Simulation summary

crystal, system, method, remark, "apparent activation barrier, referenced to the gas-phase reactant [eV]"
the reaction SiH3N(CH3)2* → N(CH3)2* + SiH3* on Si-terminated tetragonal WSi2(112) precovered with 18.5 W per nm², 1.24 nm² cell, r2SCAN+rVV10//rev-vdW-DF2, "the same calculation in rev-vdW-DF2 missed its lab check on clean surfaces' barriers; the barrier may be too high, as the path starts above the reactants' lowest state; the layer is metastable; further bonds break past the saddle", -3.37
CO2* → CO* + O* on Mo(321) at a CO precoverage of 9.0 nm⁻², slab cell with a surface area of 1.11 nm², r2SCAN+rVV10//rev-vdW-DF2, "the same calculation in rev-vdW-DF2 missed its lab check on clean surfaces' barriers; the layer has a lower arrangement that the search missed; the barrier may be far too high, as the path may not begin at the reactant's lowest pose; the layer rearranges into a higher form than its reference, and a lower one may exist; the search may have missed a lower arrangement of the layer; any barrier to entering the layer is left out", -0.50